Crystal & Symmetry & System & Theory & Remark & Relative energy vs. the P3m1 ordering with 30% heteroatomic pairs [meV per atom] \\
\hline
W4S3Se5 & P3m1 & P3m1-ordered, unlike-pair fraction 10% & WC & doubtful: it includes the strain energy of another functional's geometry & 3.270 \\
Sn5S7Se3 & P3m1 & P3m1-ordered, unlike-pair fraction 20% & PET-MAD-S 1.6+D3(BJ) (machine-learned potential) & - & -0.428 \\